First-principles data

| Formula | Symmetry | System | Theory | Remark | Formation enthalpy [eV] |
|---|---|---|---|---|---|
| HfTa2C3 | P-3m1 | neutral tantalum vacancy (VTa), relative to the pure elements, supercell of 24 atoms | TPSS | doubtful: it includes the strain energy of another functional's geometry | 5.6 |
| In2Al3As4Sb | Cm | neutral aluminum-on-arsenic antisite (AlAs) (site 3 of 4), relative to the pure elements, supercell of 30 atoms | DFT (PBE) | - | 2.4 |
| L12 LuPd3 | - | neutral lutetium vacancy (VLu), Lu-rich case, periodic cell with 32 atoms | DFT (PBE) | doubtful: it includes the strain energy of another functional's geometry | 5.2 |
| GaAl2As3 | Cm | neutral arsenic vacancy (VAs) (site 3 of 6), relative to the pure elements, supercell of 36 atoms | PET-OMat-S (machine-learned potential) | - | 3.4 |
| CdHgS2 | Cm | neutral sulfur vacancy (VS) (next to 1 Cd and 3 Hg), referenced to the elemental phases, 32 atoms per supercell, biaxial ε_∥ = -2.4% in (10-10) | DFT (PBEsol) | - | 1.3 |
| Zr4C3N | R-3m | neutral C vacancy (site 2 of 2), 32-atom cell, from the pure elements | DFT (PBEsol) | doubtful: it includes the strain energy of another functional's geometry | 1.5 |
| Mg2Sn3O8 | P63mc | neutral magnesium vacancy (VMg) (4-fold site), relative to the pure elements, supercell of 26 atoms | r2SCAN+D3(BJ) | doubtful: it includes the strain energy of another functional's geometry | 9.3 |
| AuAg | R-3m | neutral nitrogen interstitial (N_i), Ag-rich case, periodic cell with 32 atoms | MACE-MPA-0 (machine-learned potential) | - | 3.4 |
| Co3PdSi4 | R3 | neutral palladium-on-silicon antisite (PdSi) (next to 6 Co, 1 Pd and 6 Si), relative to the pure elements, supercell of 32 atoms | r2SCAN meta-GGA | doubtful: it includes the strain energy of another functional's geometry | 0.5 |
| InAlO3 | P63/mmc | neutral O vacancy (3-fold site), 30-atom cell, from the pure elements | DFT (PBEsol) | - | 6.3 |
| YRu3B2 | P6/mmm | neutral boron vacancy (VB), relative to the pure elements, supercell of 36 atoms | DFT (PBEsol) | - | 2.4 |
| MnB2 | P6/mmm | neutral B vacancy, 24-atom cell, B-rich | DFT (PBEsol) | - | 0.6 |